Computed values

Q: What does DFT-PBEsol give for NaSbV4O12 (P-1) (+3% biaxial strain in the (001) plane)?
A: The distance from Sb to its farthest first-shell neighbor is 2.318 angstrom and the strain along the (001) plane normal is -1.069 %.